Computed values

PBEsol predicts that TlInZnSiTe4 (space group I222) (+0.5% uniaxial strain along [100]) has an average volume per atom of 28.6 Å3/atom.

HSE06 gives Rh5Zn (space group P4/mmm) (+1.6% biaxial strain in the (001) plane) an average volume per atom of 13.7 Å3/atom.

rVV10 predicts that ordered Sn₀.₅Ge₀.₅Se₂ (space group C2/m) ((100) in-plane biaxial strain of -0.75%) has an average volume per atom of 25.1 Å3/atom.

PET-OMAD-S (machine-learned potential) predicts that K₂CdBr₃Cl (space group Cm) has an average volume per atom of 30.6 Å3/atom.